| compound | symmetry | system | method | remark | result |
|---|---|---|---|---|---|
| Ga3AlRh4Li8 | P-43m | - | SCAN+rVV10 | doubtful: the cell isn't fully relaxed | density of states within about 0.4 eV of the Fermi energy 0.280 states/eV per atom; Li2RhGa–Li2RhAl mixing energy (F-43m endmembers as reference) -1.541 meV atom⁻¹ |
| wolframite-type iron(II) molybdate(0 0 1) slab | - | film thickness 4.9 Å | HISS | - | largest atomic spin magnetic moment 3.428 Bohr magnetons |